Computed values

Crystal  System  Theory  Remark  Result
Ti at the Σ13 symmetric tilt grain boundary of fcc Cu with boundary plane (320) and tilt axis [001]  one solute atom per 0.69 nm²  RPBE  only its sign in r2SCAN was checked against measurements  effect of solute on work of separation, per solute atom, Rice-Wang (positive = cohesion-enhancing, negative = embrittling), without solute rearrangement to other surface sites 0.95 eV
Re-doped Σ5 (210)[001] symmetric tilt grain boundary of bcc Mo  one solute atom per 0.89 nm²  r2SCAN  only its sign was checked against measurements  effect of solute on work of separation, per solute atom, Rice-Wang (positive = cohesion-enhancing, negative = embrittling), without solute rearrangement to other surface sites 0.30 eV; ΔW_sep per unit area, no solute redistribution after cleavage 0.05 J/m2
fcc Rh symmetric tilt Σ5 (310)/[001] GB with Cl solute  one solute atom per 0.91 nm²  r2SCAN  only its sign was checked against measurements  effect of solute on work of separation, per solute atom, Rice-Wang (positive = cohesion-enhancing, negative = embrittling), without solute rearrangement to other surface sites -3.67 eV; ΔW_sep per unit area, no solute redistribution after cleavage -0.64 J/m2
potassium at the Σ9 (221)[1-10] symmetric tilt grain boundary in fcc gold  one solute atom per 0.77 nm²  RPBE  only its sign in r2SCAN was checked against measurements  effect of solute on work of separation, per solute atom, Rice-Wang (positive = cohesion-enhancing, negative = embrittling), without solute rearrangement to other surface sites -1.05 eV
Sc at the Σ11 (113)[1-10] symmetric tilt grain boundary in fcc Ir  one solute atom per 0.86 nm²  RPBE  only its sign in r2SCAN was checked against measurements  Rice-Wang change in work of separation per solute atom, solute at its most stable site on either fracture surface (negative if embrittling) -0.53 eV
Al-site P at the [1-10] symmetric tilt Σ3 (111) grain boundary in CsCl-type RuAl  one solute atom per 0.62 nm²  RPBE  not checked against measurements; the fracture surfaces are metastable  Rice-Wang change in work of separation per solute atom, solute at its most stable site on either fracture surface (negative if embrittling) -0.98 eV
hcp Ru Σ13 (31-40)[0001] symmetric tilt grain boundary containing Si  one solute atom per 0.83 nm²  r2SCAN  only its sign was checked against measurements; the host has moments that may be an artifact  Rice-Wang change in work of separation per solute atom, solute at its most stable site on either fracture surface (negative if embrittling) -0.44 eV; areal change in separation energy caused by the solute, for the most favorable site on either fracture surface -0.08 J/m2
P substituting for Ni at the Σ5 (210)[001] symmetric tilt grain boundary in NiAl with the CsCl structure  one solute atom per 0.73 nm²  r2SCAN  not checked against measurements; the host has moments that may be an artifact  effect of solute on work of separation, per solute atom, Rice-Wang (positive = cohesion-enhancing, negative = embrittling), without solute rearrangement to other surface sites -1.44 eV; ΔW_sep per unit area, no solute redistribution after cleavage -0.31 J/m2; surface segregation energy from a substitutional site in bulk NiAl, solute left at its as-cleaved site (negative if bound) -2.93 eV
interstitial H at the (101) twin boundary in MnP-type NiSi  one solute atom per 1.01 nm²  r2SCAN  not checked against measurements; the fracture surfaces are metastable  Rice-Wang change in work of separation per solute atom, solute at its most stable site on either fracture surface (negative if embrittling) -0.75 eV; areal change in separation energy caused by the solute, for the most favorable site on either fracture surface -0.12 J/m2; ΔE_seg,surf vs interstitial site in bulk NiSi, most stable site on either fracture surface, negative if bound -1.53 eV
S on a Ni site at the Σ5 (310)[001] symmetric tilt grain boundary of CaF2-type NiSi2  one solute atom per 0.92 nm²  PBEsol  not checked against measurements; the fracture surfaces are metastable; the cut leaves faces that lie above the crystal's plain ones  Rice-Wang change in work of separation per solute atom, solute at its most stable site on either fracture surface (negative if embrittling) -2.25 eV